Computed values

Formula & Symmetry & Theory & Ba 5d projected DOS at the Fermi level (states/eV per Ba atom) & Ga 4s projected DOS at the Fermi level (states/eV per Ga atom) & Ga 4p projected DOS at the Fermi level (states/eV per Ga atom) & Al 3p projected DOS at the Fermi level (states/eV per Al atom) \\
\hline
Ba2GaAl7 & P-4m2 & r2SCAN & 0.20 & 0.069 & 0.15 & 0.17 \\